First-principles data

When Mn4Ni5Sb4 (P-43m) is calculated with DFT-r2SCAN, the theoretical density is 7.95 g/cm^3, the decomposition energy (negative if stable) is 47 meV per atom, the atomisation energy per atom is 3.87 eV atom⁻¹ and the DOS(EF) is 0.54 per eV per atom.

When CsLiMn2As2 (P4/nmm) is calculated with r2SCAN+rVV10, the magnetic moment is 0.00 μB per atom.